Simulation summary

r²SCAN+rVV10 predicts that intermetallic SrNi (P6$_3$/mmc) has a bulk modulus K of 30 GPa.

r²SCAN gives titanium tungsten boride (TiW$_3$B$_4$) (Pmm2) an average Bader charge of Ti of 1.45 e, an average Bader charge of W of 0.72 e and an average Bader charge of B of -0.90 e.

r²SCAN+rVV10 gives barium tin antimonide (BaSnSb) (P$\bar{6}$m2) a principal EFG component V$_{zz}$ at the Ba site of 1.17 ×10²¹ V/m², a (V$_{xx}$ − V$_{yy}$)/V$_{zz}$ at the Ba site of 0.00, a magnitude of C$_Q$(Ba) of 6.67 MHz, a maximum barium nuclear quadrupole resonance (NQR) frequency of 3.33 MHz, a principal EFG component V$_{zz}$ at the Sn site of -15.7 ×10²¹ V/m² and a (V$_{xx}$ − V$_{yy}$)/V$_{zz}$ at the Sn site of 0.00.

r²SCAN gives Ir$_3$Te$_4$Se$_2$ (C2/m) a reflectivity (450 nm) of 49 %, a reflectivity (550 nm) of 46 %, a reflectivity (633 nm) of 44 % and a reflectivity (650 nm) of 43 %.

r²SCAN gives intermetallic ScMg$_3$Zn$_8$ (R3m) a shortest Zn–Zn distance of 2.57 Å, a Mg–Zn nearest-neighbor distance of 3.01 Å and a Sc–Zn nearest-neighbor distance of 3.02 Å.

r²SCAN+rVV10 gives Cs2HgCd2Se4 (C2/m) a theoretical band gap of 1.06 eV.

r²SCAN+rVV10 predicts that InTeBr (P2$_1$/c) has a stiffness coefficient c$_{44}$ of 9.8 GPa, a stiffness coefficient c$_{55}$ of 9.4 GPa, a stiffness coefficient c$_{66}$ of 8.3 GPa, a stiffness coefficient c$_{15}$ of -4.3 GPa, a stiffness coefficient c$_{25}$ of -4.0 GPa and a stiffness coefficient c$_{35}$ of -0.4 GPa.

r²SCAN gives strontium palladium zinc germanide (Sr$_2$Pd$_4$ZnGe$_3$) (P$\bar{4}$m2) a stiffness coefficient c$_{11}$ of 137 GPa, a stiffness coefficient c$_{12}$ of 52.6 GPa, a stiffness coefficient c$_{13}$ of 85.3 GPa, a stiffness coefficient c$_{33}$ of 115 GPa, a stiffness coefficient c$_{44}$ of 36.8 GPa and a stiffness coefficient c$_{66}$ of 14.5 GPa.

r²SCAN+U predicts that silver nickel palladium fluoride (Ag$_2$NiPdF$_6$) (P$\bar{1}$) has a volume of 13.4 A^3/atom.

r²SCAN gives intermetallic BaMgPt$_2$In (I$\bar{4}$m2) a Ba 5d PDOS at E$_F$ (states/eV/Ba atom) of 0.48, a Pt 5d PDOS at E$_F$ (states/eV/Pt atom) of 0.24, an In 5s PDOS at E$_F$ (states/eV/In atom) of 0.088 and an In 5p PDOS at E$_F$ (states/eV/In atom) of 0.66.

r²SCAN+rVV10 gives BaMn4Se8 (R-3m) a formation energy per atom of -0.92 eV atom⁻¹.

r²SCAN+rVV10 gives SrZn2Sb2 (P-3m1) a N(E$_F$) including spin-orbit coupling of 0.013 per eV per atom.